First-principles data

InAlAsSb in #156 / PBEsol / bulk modulus K: 54 GPa
thallium indium iodide (TlIn4I5) in #71 / PBEsol / bulk modulus K: 18 GPa
Ti4Mo3 in Cm / EAM (force field) / bulk modulus K: 156 GPa
intermetallic Sc6IrCo5 in #65 / SevenNet-0 (machine-learned potential) / bulk modulus K: 149 GPa
intermetallic RbLi2AcBi2 in #12 / SevenNet-l3i5 (machine-learned potential) / bulk modulus K: 14 GPa
PtGeSb in #14 / PET-OMat-S (machine-learned potential) / bulk modulus K: 107 GPa
intermetallic CoAu2CuSn4 in #156 / PBEsol / bulk modulus K: 104 GPa
intermetallic Hf6VZn5 in #65 / SevenNet-0 (machine-learned potential) / bulk modulus K: 122 GPa